First-principles data

r2SCAN+rVV10 predicts that a cluster of 5 Re atoms on the bare (0001) surface of α-Al₂O₃ (lowest-energy flat-lying configuration) (remark: the flat form isn't level) has a shortest Re-Re internuclear distance in the cluster of 2.23 angstrom, a minimum distance to surface O atoms of 2.04 angstrom, a net Bader charge of the cluster of -0.11 e, a Σm_Hirshfeld over the cluster atoms (spin only) of 1.1 μ_B and a cluster–substrate binding energy excluding the relaxation of the detached cluster (positive = bound) of 8.42 eV.
r2SCAN+rVV10 predicts that a 5-atom Re cluster on monolayer WSe2 (lowest flat-lying form) has a shortest Re-Re internuclear distance in the cluster of 2.21 angstrom, a minimum distance to surface Se atoms of 2.41 angstrom, a net Bader charge of the cluster of 0.63 e, a Σm_Hirshfeld over the cluster atoms (spin only) of 1.1 μ_B and a cluster–substrate binding energy excluding the relaxation of the detached cluster (positive = bound) of 3.63 eV.
r2SCAN+rVV10 predicts that Re_2 on graphene (most stable three-dimensional or standing geometry) has a shortest Re-Re internuclear distance in the cluster of 2.13 angstrom, a minimum distance to surface C atoms of 2.27 angstrom, a net Bader charge of the cluster of 0.60 e, a Σm_Hirshfeld over the cluster atoms (spin only) of 1.9 μ_B and a cluster–substrate binding energy excluding the relaxation of the detached cluster (positive = bound) of 1.99 eV.
r2SCAN+rVV10 gives adsorbed Re cluster of size n = 6 on W(110) (most stable three-dimensional or standing geometry) a shortest Re-Re internuclear distance in the cluster of 2.45 angstrom, a minimum distance to surface W atoms of 2.40 angstrom, a net Bader charge of the cluster of -1.58 e, a Σm_Hirshfeld over the cluster atoms (spin only) of 0.0 μ_B and a cluster–substrate binding energy excluding the relaxation of the detached cluster (positive = bound) of 23.47 eV.